Calculated properties

crystal; case; functional; remark; result
CHC(O)O(a) → CC(O)O(a) + H(a) on the Mo(110) facet; -; RPBE//rev-vdW-DF2; -; activation energy from the adsorbed reactant 1.03 eV
the reaction RuCp2* → Ru(Cp)* + (Cp)* on Ru(0001) precovered with 3.8 NH per nm²; 1.59 nm² cell; r2SCAN+rVV10//rev-vdW-DF2; "the same calculation in rev-vdW-DF2 missed its lab check on clean surfaces' barriers; the saddle is mainly another motion than the bond's breaking"; "activation energy from the adsorbed reactant 1.34 eV; apparent activation barrier, referenced to the gas-phase reactant 0.44 eV"